Crystal	Space group	System	Method	Remark	Result
TlReS4	I4_1/amd, no. 141	-	revTPSS	-	hole mass (harmonic mean over directions) 0.708 m_e
matlockite-type SrFBr	P4/nmm, no. 129	-	DFT-PBEsol	doubtful	hole mass (harmonic mean over directions) 1.171 m_e
Sb3AsSe3	R3m, no. 160	-1.2% uniaxial deformation along [1-100]	PBE+D3(BJ)	doubtful	hole mass (harmonic mean over directions) 0.715 m_e
LaZnPO	P4/nmm, no. 129	ε_biax = -0.5% in the (100) plane	DFT-PBE	-	hole mass (harmonic mean over directions) 0.414 m_e; energy relative to the unstrained cell 0.514 meV/atom; mean in-plane stress, positive in tension -0.796 GPa